DFT results

Q: What does r2SCAN on HSE06 geometries give for a substitutional fluorine impurity at the oxygen site paired with a substitutional fluorine impurity at the oxygen site in HfO2 (hafnia) (Pca21, orthorhombic) (charge +1, spin 1/2, on the O site with 3 Hf at a mean 2.10 Å and the O site with 3 Hf at a mean 2.10 Å, about C1 symmetry, nucleus: O with 4 Hf at 2.12 to 2.22 Å, 2.12 Å from the atom with the most spin) (remark: this charge is never the stable one; the electron may be partly the host's own)?
A: The ¹⁷O NQCC is 0.90 MHz and the net unpaired spin inside the atomic Voronoi polyhedron is 0.096 electrons.

Q: What does r2SCAN on HSE06 geometries give for a substitutional yttrium impurity at the zirconium site in monoclinic zirconium dioxide (P21/c, monoclinic) (charge 0, spin 1/2, about C1 symmetry, nucleus: O with 2 Zr at 2.00 to 2.12 Å and 1 Y at 2.17 Å, 2.89 Å from the atom with the most spin) (remark: a lower, rearranged state exists)?
A: The ¹⁷O NQCC is -1.12 MHz and the net unpaired spin inside the atomic Voronoi polyhedron is 0.047 electrons.

Q: What does r2SCAN on HSE06 geometries give for interstitial Ru in alpha-Al2O3 (R-3c) (charge 0, spin 1, about S6 symmetry, nucleus: O with 4 Al at 1.86 to 1.98 Å, 4.68 Å from the atom with the most spin, mean of 6 alike) (remark: the ground state is unsure)?
A: The ¹⁷O NQCC is 2.23 MHz and the net unpaired spin inside the atomic Voronoi polyhedron is 0.003 electrons.

Q: What does PBEsol on HSE06 geometries give for an oxygen-site vacancy paired with a substitutional scandium impurity at the hafnium site in ordered Hf0.5Zr0.5O2 (Pc, monoclinic) (polar orthorhombic phase, Hf and Zr in alternate (001) planes, charge +2, spin 1/2, on the O site with 2 Hf and 1 Zr at a mean 2.11 Å, about C1 symmetry, nucleus: O with 2 Zr at 2.02 to 2.30 Å and 1 Hf at 2.11 Å, 2.54 Å from the atom with the most spin) (remark: the sign means little, as η is near 1)?
A: The ¹⁷O NQCC is 1.96 MHz.